Calculated properties

VN (P63mc), +1.5% biaxial strain in the (0001) plane
functional: optB88-vdW
D(EF): 0.555 states/eV per atom
⟨vF⟩: 2.248 10⁵ m/s
elastic strain energy: 3.858 meV/atom
average in-plane stress (tensile positive): 3.929 GPa